Computed values

Ni(001) in contact with CaMoO4(001) (scheelite structure) by r2SCAN+rVV10 (remark: this method failed a lab check: a work of adhesion's change between two substrates) => interfacial work of separation 1.29 J/m^2, work of adhesion (capped at twice the metal surface energy) 1.29 J/m^2, equilibrium wetting angle θ_eq 124 °
Ag2SO4(111) [Fddd] on MgO(100) [Fm-3m] by r2SCAN+rVV10 with HSE06 band edges => valence band offset ΔE_v (positive if lower in MgO) -0.0835 eV, conduction band offset ΔE_c (positive if lower in MgO) -3.61 eV